## Pd15PtGe8Si8 (space group I4mm)
optB88-vdW results
DOS near EF (about ±0.4 eV): 0.268 states/eV per atom

## Y3PtAuAgIn3 (space group P3, trigonal), In_i^{0} center, 27-atom cell
optPBE-vdW results
DOS near EF (about ±0.4 eV): 0.384 states/eV per atom

## Sc4Rh2NiGa (space group R-3m, rhombohedral), Hf_Sc center (next to 1 Ga, 3 Ni, 4 Rh and 6 Sc), 1 in 16
DFT-LDA results
DOS near EF (about ±0.4 eV): 0.628 states/eV per atom

## Au3Al (space group Fmmm, orthorhombic)
optPBE-vdW results
DOS near EF (about ±0.4 eV): 0.289 states/eV per atom